{"formula": "In5GaAl2As8", "sg": "Amm2", "xc": "PET-OMat-S (machine-learned potential)", "longitudinal sound velocity vl (polycrystalline) [km s⁻¹]": 4.330, "speed of sound (shear waves, polycrystal) [km s⁻¹]": 2.433, "Debye temperature (elastic) [K]": 267.8}
{"formula": "Cs6KNaS4", "sg": "I-42m", "xc": "BEEF-vdW", "remark": "doubtful: the cell and its end members may not have kept one structure", "excess enthalpy over a mechanical mixture of P-4m2 Cs3KS2 and P-4m2 Cs3NaS2 [meV per atom]": -1.704}
{"formula": "Co3Sn2", "sg": "C2/m", "xc": "r²SCAN", "remark": "doubtful", "average DOS within approximately ±0.4 eV of the Fermi level [states/eV per atom]": 0.562, "spin polarization near EF [%]": -35.89}
{"formula": "Pt2GeSn(100) slab", "sg": "Pmmn", "case": "11.9 Å thick layer", "xc": "SevenNet-l3i5 (machine-learned potential)", "surface energy [J/m2]": 0.74}
{"formula": "TiTa2W2Mo4", "sg": "C2/m", "xc": "PET-MAD-S 1.6 (machine-learned potential)", "lowest zone-center optical phonon frequency (negative if imaginary) [cm^-1]": 104.4}
{"formula": "Mg3VRh4", "sg": "P4/mmm", "xc": "GGA-PBEsol", "remark": "without LO-TO splitting", "top zone-centre optical mode [cm^-1]": 343}
{"formula": "scheelite-type zirconium(IV) silicate", "case": "Ru_Zr, 1-in-4 replacement", "xc": "r²SCAN", "remark": "doubtful", "largest local spin magnetic moment μ_spin [Bohr magnetons]": 1.350}
{"formula": "Pd2Sn", "sg": "P-62m", "xc": "PET-OMAD-S (machine-learned potential)", "bulk modulus [GPa]": 148}
{"formula": "Sr2ScO3Cl", "sg": "P4/nmm", "case": "(100) surface, 10.2 Å film", "xc": "vdW-DF2", "conduction band minimum below the vacuum level [eV]": 1.49}
{"formula": "ZnBi2MnO6", "sg": "R3", "case": "H_i⁰, 30-atom supercell", "xc": "HSE", "maximum host-atom displacement Δr_max [Å]": 0.474}
{"formula": "Ti2FePt", "sg": "P4/mmm", "xc": "HSEsol", "average DOS within approximately ±0.4 eV of the Fermi level [states/eV per atom]": 0.543}
{"formula": "MnAsSe(001) slab", "sg": "P21/c", "case": "10.7 Å thick layer", "xc": "GGA-PBEsol", "mean nearest-neighbor separation [Å]": 2.295, "geometric slab thickness excluding atomic radii [Å]": 9.020, "shortest interatomic distance [Å]": 2.237}
{"formula": "CoNiCuAl(110) slab", "sg": "F-43m", "case": "7.9 Å thick layer", "xc": "LDA", "average DOS within approximately ±0.2 eV of the Fermi level [states/eV per atom]": 1.050, "spin polarization near EF [%]": -34.85, "largest local spin magnetic moment μ_spin [Bohr magnetons]": 0.591}
{"formula": "In3AlP2As2", "sg": "C2", "case": "In_i⁰, 32-atom cell, μi = μi(pure element)", "xc": "PET-OMat-S (machine-learned potential)", "formation energy [eV]": 2.86}
{"formula": "Ni8N(111) slab", "sg": "Fm-3m", "case": "4.1 Å thick layer", "xc": "HSE", "remark": "doubtful: the cells may be in different spin or electronic states, so their differences needn't come from the stated change", "average DOS within approximately ±0.2 eV of the Fermi level [states/eV per atom]": 0.189, "spin polarization near EF [%]": -45.27}
{"formula": "FrZnBi(11-20) slab", "sg": "P-6m2", "case": "7.0 Å thick layer", "xc": "HSE", "calculated band gap [eV]": 1.15}
{"formula": "Rh3NiGa2", "sg": "P4/mmm", "xc": "HSE12", "average DOS within approximately ±0.4 eV of the Fermi level [states/eV per atom]": 0.266, "spin polarization near EF [%]": -49.99, "largest local spin magnetic moment μ_spin [Bohr magnetons]": 1.291}
{"formula": "K2Ag2GeSe4(010) slab", "sg": "Fddd", "case": "10.2 Å thick layer", "xc": "rSCAN", "remark": "doubtful: it includes the strain energy of another functional's geometry", "surface energy [J/m2]": 0.25}
{"formula": "Pb3CdS2Te2", "sg": "Pm", "case": "Na_Cd, 1-in-4 replacement", "xc": "r²SCAN", "calculated maximum bandgap in the neighbourhood of the Fermi energy [eV]": 0.758, "calculated energy of the lowest unoccupied state relative to the highest occupied state [eV]": 0.000}
{"formula": "ThZrTiO6(010) slab", "sg": "Cm", "case": "5.8 Å thick layer", "xc": "HISS", "calculated band gap [eV]": 5.85}
{"formula": "Zr2PtGa3", "sg": "P63/mmc", "case": "V_Pt⁰, 36-atom supercell", "xc": "r²SCAN", "average outward relaxation of the first-neighbor shell around the defect [Å]": -0.133, "maximum host-atom displacement Δr_max [Å]": 0.149}
{"formula": "Cu3AsS4", "sg": "P-43m", "case": "Pd_As, 1-in-4 replacement", "xc": "r²SCAN", "unit-cell parameter a [Å]": 5.254, "average nearest-neighbor distance at the 4-coordinate dopant site [Å]": 2.333, "volume change per atom [%]": -0.310}
{"formula": "SiO2 (silicon(IV) oxide)", "sg": "C2/m", "case": "Mg_Si (site 1 of 2), 1-in-12 replacement", "xc": "GGA-PBEsol", "remark": "doubtful: it relaxed to a cell whose proportions differ from the given one's by over 8%", "substitutional energy [eV]": 6.80}
{"formula": "SrIrGe3(100) slab", "sg": "I4mm", "case": "11.1 Å thick layer", "xc": "HSE", "work function φ [eV]": 3.95}
{"formula": "ScMn2Ga4", "sg": "I4/mmm", "xc": "PBEsol+DMFT", "largest persistent d-electron local moment in the paramagnet [Bohr magnetons]": 2.469, "maximum equal-time d-shell moment [Bohr magnetons]": 2.974}
{"formula": "YAuBi2", "sg": "P4/mmm", "xc": "r²SCAN", "average DOS within approximately ±0.4 eV of the Fermi level [states/eV per atom]": 0.450}
{"formula": "Mg3RhAg", "sg": "Cmcm", "case": "neutral C interstitial, 30-atom cell, from the pure elements", "xc": "r²SCAN", "formation energy [eV]": 1.51}
{"formula": "D022 TaNi3", "sg": "I4/mmm", "case": "(100) surface, 3.6 Å film", "xc": "SevenNet-l3i5 (machine-learned potential)", "surface energy [J/m2]": 1.93}
{"formula": "Cd5ZnSe5Te", "sg": "P1", "case": "Cl_Se (site 2 of 5), 1-in-10 replacement", "xc": "GGA-PBEsol", "substitutional energy [eV]": 0.58}
{"formula": "GaAlBN3", "sg": "Cmc21", "xc": "HSE", "unit-cell parameter a [Å]": 2.938, "b-axis lattice constant [Å]": 15.42, "cell length c [Å]": 4.792}
{"formula": "FrICl2", "sg": "R-3m", "case": "(10-10) surface, 10.9 Å film", "xc": "GGA-PBEsol", "calculated band gap [eV]": 2.17}
{"formula": "Tb2B2C3(100) slab", "sg": "Cmmm", "case": "5.0 Å thick layer", "xc": "PET-OMat-S (machine-learned potential)", "surface energy [J/m2]": 1.28}